Simulation summary

crystal; theory; shortest bond from adsorbate Ru to surface Ru [Å]; shortest bond from adsorbate I to surface Ru [Å]; longest Ru-I bond length within the adsorbate [Å]
Ru(0001) with adsorbed RuI2; rev-vdW-DF2; 2.36; 2.69; 2.76